Simulation summary

## Ti3MoIr4 (#166)
TM results
density of states within about 0.2 eV of the Fermi energy: 0.736 states/eV per atom

## Zn3Al4Ga (#166), +3.6% shear strain between [1-100] and [11-20]
r²SCAN+D3(BJ)+SOC results
density of states within about 0.2 eV of the Fermi energy: 0.324 states/eV per atom
ΔE vs. the undeformed cell: 1.468 meV per atom
shear stress τ: 0.848 GPa

## L12 Fe3Ga (Pm-3m), +1.5% uniaxial strain along [111], other dimensions held
PBEsol+SOC results
density of states within about 0.2 eV of the Fermi energy: 0.551 states/eV per atom
highest spin moment of any atom: 2.327 μB
magnitude of the largest atomic orbital magnetic moment: 0.060 μB
experiment: unstrained Fe3Ga (Fm-3m): ordered moment = 1.5 μB (for Fe, 298 K, site A)

## TaW2S4Se2 (P3m1)
rMGGAC results
density of states within about 0.2 eV of the Fermi energy: 0.265 states/eV per atom

## WNb2Mo4 (#160)
HSE06 results
density of states within about 0.2 eV of the Fermi energy: 0.637 states/eV per atom

## Cs2LiVI6 (#164), +3% uniaxial strain along [0001]
vdW-DF2 results
density of states within about 0.2 eV of the Fermi energy: 0.727 states/eV per atom
spin polarization around the Fermi energy: 99.30 %
highest spin moment of any atom: 2.190 μB
ΔE vs. the undeformed cell: 2.843 meV per atom
uniaxial stress (tension positive): 0.692 GPa

## YFeC2 (#129)
PBEsol results
density of states within about 0.2 eV of the Fermi energy: 0.510 states/eV per atom
spin polarization around the Fermi energy: -47.05 %
highest spin moment of any atom: 0.879 μB
E_MAE (easy axis > 0): 0.004 meV per atom
magnetocrystalline anisotropy energy density (positive for an easy axis): 0.060 MJ/m³
local orbital moment on the most magnetic species: 0.021 μB

## BaLaC (P4/nmm)
MS-B86bl results
density of states within about 0.2 eV of the Fermi energy: 0.829 states/eV per atom

## Co4PtPd2Ni3 (#99)
r2SCAN results
density of states within about 0.2 eV of the Fermi energy: 0.865 states/eV per atom
spin polarization around the Fermi energy: -62.43 %
single-crystal elastic constant C11: 391.7 GPa
single-crystal elastic constant C12: 89.17 GPa
single-crystal elastic constant C13: 167.4 GPa
single-crystal elastic constant C33: 264.8 GPa

## CaFe2C2 (#139), at 4 GPa
r2SCAN results
density of states within about 0.2 eV of the Fermi energy: 0.511 states/eV per atom

## ZrPtGe2 (#129), at 8 GPa
r2SCAN results
density of states within about 0.2 eV of the Fermi energy: 0.420 states/eV per atom

## CoRuNi4Zn2C2 (#139)
PBEsol results
density of states within about 0.2 eV of the Fermi energy: 0.537 states/eV per atom
isotropic shear modulus μ (Hill approximation): 100.6 GPa
Hill-averaged Young's modulus: 264.0 GPa
single-crystal elastic constant C11: 332.1 GPa
single-crystal elastic constant C12: 216.4 GPa
single-crystal elastic constant C13: 128.1 GPa

## HfWTi2Si4 (Pmm2), at 9 GPa
vdW-DF3-opt2 results
density of states within about 0.2 eV of the Fermi energy: 0.452 states/eV per atom

## Lu3C2 (P-3m1)
OFR2 results
density of states within about 0.2 eV of the Fermi energy: 0.550 states/eV per atom

## MgScPdNi (F-43m)
r2SCAN results
density of states within about 0.2 eV of the Fermi energy: 0.621 states/eV per atom
avg. Fermi velocity vF: 5.658 10⁵ m/s
isotropic shear modulus μ (Hill approximation): 34.66 GPa
Hill-averaged Young's modulus: 94.07 GPa
single-crystal elastic constant C11: 136.1 GPa
single-crystal elastic constant C12: 96.51 GPa

## TiWMoCo (#44)
PBEsol results
density of states within about 0.2 eV of the Fermi energy: 1.039 states/eV per atom
avg. Fermi velocity vF: 3.137 10⁵ m/s
spin polarization around the Fermi energy: 5.52 %
highest spin moment of any atom: 0.870 μB

## Rh2AgCu3 (#123)
AM05 results
density of states within about 0.2 eV of the Fermi energy: 1.197 states/eV per atom
spin polarization around the Fermi energy: -16.96 %
highest spin moment of any atom: 0.384 μB

## NbWCoCu (#25), on the lattice of NbWIrCu
HSE06 results
density of states within about 0.2 eV of the Fermi energy: 0.540 states/eV per atom
avg. Fermi velocity vF: 4.643 10⁵ m/s

## ScP (P63/mmc), started as wurtzite
PBEsol results
density of states within about 0.2 eV of the Fermi energy: 0.073 states/eV per atom
energy relative to the NiAs-type phase: 154.2 meV per atom

## FeNi4Cd3 (#123)
PBEsol results
density of states within about 0.2 eV of the Fermi energy: 0.640 states/eV per atom
spin polarization around the Fermi energy: -34.80 %
highest spin moment of any atom: 2.846 μB

## PtCo3Ni (#160), +1.5% uniaxial strain along [010], other dimensions held
HSEsol results
density of states within about 0.2 eV of the Fermi energy: 0.263 states/eV per atom
spin polarization around the Fermi energy: -6.20 %
highest spin moment of any atom: 2.308 μB
ΔE vs. the undeformed cell: -24.65 meV per atom
uniaxial stress (tension positive): 1.676 GPa

## La3Sn4Ge2 (#12)
LDA+SOC results
density of states within about 0.2 eV of the Fermi energy: 0.561 states/eV per atom

## Au4CuIn (#216)
MS-PBEl results
density of states within about 0.2 eV of the Fermi energy: 0.400 states/eV per atom

## Hf5Fe4Al (P4/mmm)
PBEsol results
density of states within about 0.2 eV of the Fermi energy: 0.582 states/eV per atom
highest spin moment of any atom: 0.613 μB
E_MAE (easy axis > 0): -0.005 meV per atom
magnetocrystalline anisotropy energy density (positive for an easy axis): -0.050 MJ/m³
local orbital moment on the most magnetic species: 0.009 μB
isotropic shear modulus μ (Hill approximation): 61.62 GPa